Computed values

Formula; Case; Functional; Remark; Surface excess stress per side of the slab, parallel to the 5.04 Å cell axis (negative if compressive) [N/m]; Excess in-plane normal force per unit width per face perpendicular to the 5.04 Å cell edge (positive in tension) [N/m]; Excess shear stress per face along the 5.04 Å cell edge (absolute value) [N/m]
freestanding Hf0.5Zr0.5O2 membrane with (101) faces and 8 cation layers, derived from the polar oIII polymorph (Pca2_1); polar axis c, Hf and Zr in alternate planes, with 2 × (O replaced by 2 F) on each face per 37 Å² cell; r2SCAN+rVV10; "not checked against measurements; includes the effect of the field from its faces' net charge; it may have no barrier to the lower form; only metastable"; -2.34; -1.76; 0.15